First-principles data

## ZrC (space group Fm-3m, cubic), Sb diffusion by exchange with a vacancy, on Zr's site, paired with a vacancy of Zr
PBEsol on r2SCAN geometries results
remark: not checked against measurements; a lower path may be missing; activation energies built on it missed their lab check
3D migration barrier: 5.91 eV
highest saddle-point energy for solute jumps, relative to the most stable solute–vacancy pair: 3.72 eV

## amorphous organosilicate dielectric (SiCOH) averaging 0.33 methyl groups per silicon atom (simulated as Si30C10O55H30), reaction Si-O + H2S → Si-SH + H-O of one molecule with one Si-O bond, at one 1.63 Å bond picked for a low transition state, with the attacked Si bonded to 4 O, and the leaving O to 2 Si at an angle of 126° to the bond
transition-state theory on r2SCAN+rVV10 results
remark: not checked against measurements; the glass is a bond-switching model; may be several orders of magnitude too high; no tunnelling or back reaction
log10 of the rate constant in s⁻¹ from the pre-reaction complex at 25 °C: -16.1
log₁₀ of the pseudo-first-order rate constant per bond in s⁻¹, in equilibrium with gas at 1 bar and 25 °C: -16.3

## S-substituted AlAs (F-43m, As-site dopant fraction 6.25%, dopant concentration 1.4×10²¹ cm⁻³), periodic array of neutral dopants, at the undoped r2SCAN lattice, no spin-orbit coupling
LAK on r2SCAN geometries results
remark: not checked against measurements
dopant-induced shift of the lowest CBM sublevel: -0.167 eV
spectral weight carried by the lowest level arising from the conduction-band-edge splitting: 31 %
shift with doping of the next-to-lowest level of the split conduction band minimum (CBM): -0.013 eV
fraction of conduction-band-edge spectral weight in the second lowest of the split levels: 66 %

## an extra Au atom in amorphous W36Si14N50, relaxed from the largest voids, mean over sites
DFT (r2SCAN) results
remark: not checked against measurements; a learned potential made the glass; the glass settled further at some sites
solution energy referenced to bulk Au: 1.23 eV

## amorphous indium gallium oxide with an atomic In:Ga ratio of 1:1, O atom (bonded to 1 In and 3 Ga; to 3 Ga without the defect; 3.38 Å from the defect) at an O vacancy (charge 0; the missing O was bonded to 1 In and 2 Ga; nearest metals Ga at 1.5 Å, Ga at 1.7 Å, In at 2.3 Å, In at 3.5 Å and In at 3.6 Å)
DFT (r2SCAN) results
remark: not checked against measurements; a learned potential made the glass; with the core hole its sign may differ
initial-state chemical shift of the O 1s binding energy from its mean in the defect-free film: -0.02 eV
O 1s binding energy shift in the initial-state approximation, relative to the same atom without the defect: 0.17 eV

## 4H-SiC(0001), with one H on each top Si atom, after replacing 6.1 H per nm² by Cl, removal of one surface atom as SiCl(g), 0.98 nm² cell
RPBE//r2SCAN+rVV10 results
remark: not checked against measurements; an upper bound; on the hexagonally stacked one of this polytype's two terraces
energy of removal at the most favourable site found, using surface ligands where any are needed: 7.73 eV

## C (space group Fd-3m), B on C's site next to interstitial H, net spin 1 μB at charge -1 and 0 μB at charge -2
DFT (r2SCAN) results
remark: the pair isn't bound at some charges; one charge would lose its carrier to a band; such energies were too low in their lab check
Franck-Condon photoionization energy for electron release from charge -2: 0.07 eV
vertical emission energy for radiative hole capture at charge state -2: 4.29 eV

## amorphous indium gallium oxide with an atomic In:Ga ratio of 3:1, O atom (neighbours In at 2.10 Å (which has 4 O), In at 2.17 Å (4 O), In at 2.18 Å (6 O), In at 2.25 Å (7 O); 2.7 Å from the defect) at an O vacancy (charge 0; the missing O was bonded to 4 In; nearest metals In at 1.7 Å, In at 2.2 Å, In at 2.4 Å, In at 2.8 Å and In at 3.3 Å)
r2SCAN with half a core hole results
remark: such values missed their lab check; a learned potential made the glass; it may ionize in a larger cell
shift in the O K-edge absorption threshold with respect to the same atom without the defect: -0.87 eV
change in oxygen K-edge X-ray absorption centroid energy from that of the same atom without the defect: -0.30 eV

## bare Mo(110), ordered monolayer of the carboxylic acid C8H8O2 (R-COOH → RCOO* + ½ H2, R = benzyl), 4.09 molecules per nm², 2 per cell
rev-vdW-DF2 results
remark: not checked against measurements
work function of the bare surface: 4.84 eV

## amorphous In-Ga-Zn-O (In:Ga:Zn = 3:2:1), Ga atom (bonded to 5 O at 1.86 to 2.05 Å), defect-free, quenched sample 4
LAK on r2SCAN geometries results
remark: such values missed their lab check; a learned potential made the glass
⁷¹Ga QCC (C_Q): -20.7 MHz

## diamond-cubic Ge, S-In pair (S_Ge–In_Ge), at the measured lattice, charge 0, spin 1/2, about C3v symmetry, nucleus: Ge with 4 Ge at 2.45 to 2.46 Å, 9.8 Å from the atom with the most spin, mean of 3 alike
DD-PBE0 on HSE06 geometries results
remark: the cell is far too small for this state; sensitive to the k-mesh; rough, as it's sensitive to the k-mesh; the isotropic part lacks core polarization
isotropic ⁷³Ge hyperfine constant: -7.95 MHz
⁷³Ge anisotropic hf coupling A_aniso (A∥ = A_iso + 2A_aniso): -0.11 MHz

## bulk InSb (F-43m) in which 3.12% of the indium sites are occupied by tin (impurity density 4.5×10²⁰ cm⁻³), periodic array of neutral dopants, at the undoped r2SCAN+rVV10 lattice, no spin-orbit coupling
HSE06 on r2SCAN geometries results
remark: this method missed its lab check
Burstein–Moss shift of the undoped host at the same electron concentration in the rigid-band approximation: 1.046 eV
optical mass for the same number of electrons added to the frozen bands of the undoped host: 0.177 m_e
unscreened plasma energy of the undoped host in the rigid-band approximation at the same electron concentration: 1.87 eV

## H-occupied O vacancy in amorphous In-Zn oxide with In:Zn = 1:2, mean over sites
HISS + transition-state theory with r2SCAN prefactors results
remark: a learned potential made the glass; not checked against measurements; in r2SCAN it would probably ionise first at some sites
log10 k_hop(250 °C) in s⁻¹, minimum-Ea transfer of H from a metal cation to a lattice oxygen giving OH, charge state +1: -0.5

## amorphous In-Ga-Zn oxide (In:Ga:Zn = 1:4:1), O atom (neighbours Ga at 1.93 Å (which has 3 O), Ga at 1.93 Å (4 O), Zn at 1.96 Å (4 O), In at 2.53 Å (6 O); 2.78 Å from the defect) at an O vacancy holding one H (charge +1; as H on metal; the missing O was bonded to 1 In, 2 Ga and 1 Zn; nearest metals Ga at 1.8 Å, In at 2.3 Å, Ga at 2.8 Å, Zn at 2.9 Å and Zn at 3.2 Å)
LAK ΔSCF on r2SCAN geometries results
remark: not checked against measurements; a learned potential made the glass; without the cell's charged background, about 0.2 eV higher per unit of positive charge
O 1s core-level binding energy shift relative to the O average in the defect-free film: 0.82 eV

## amorphous indium gallium oxide with an atomic In:Ga ratio of 1:2, Ga atom (bonded to 4 O at 1.83 to 1.88 Å), defect-free, quenched sample 8
LAK on r2SCAN geometries results
remark: such values missed their lab check; a learned potential made the glass
⁷¹Ga QCC (C_Q): -12.2 MHz

## alpha-Al2O3 (space group R-3c, rhombohedral), Mo atom occupying an Al lattice site (Mo_Al), charge -1, spin 1, about C3 symmetry, nucleus: Al with 6 O at 1.80 to 2.00 Å, 3.29 Å from the atom with the most spin, mean of 3 alike
hybrid DFT (HSE06) results
remark: the isotropic part lacks core polarization
²⁷Al isotropic hyperfine coupling constant: 6.55 MHz
b(²⁷Al) = (A∥ − A_iso)/2: 0.62 MHz